crystal  space group  system  method  density of electronic states g(E) within roughly 0.2 eV on either side of the Fermi level [states/eV per atom]
Hf$_5$CuZn$_4$ (101)  P4/mmm  9.5-Å-thick slab  vdW-DF3-opt2  0.986
Ca$_2$AlF$_8$ (100)  C2/m  13.1-Å-thick slab  WC  1.019
VTc (110)  Pm$\bar{3}$m  8.5-Å-thick slab  DFT-PBEsol  0.922
CrRh$_2$  -  (001) surface slab, approximately 11 Å thick, with Mo on the outermost Cr sites  DFT-HSE06  0.644